Q: What does DFT-r2SCAN give for Au_Hf at the (0001) I2 stacking fault in Hf [P63/mmc]?
A: The nearest-neighbor distance of Au on the site nearest the fault plane is 3.109 Å, the shortest bond length of Au in the bulk-like region away from the fault is 3.095 Å and the ΔV_rel at a site remote from the fault plane is -7.3 Å³.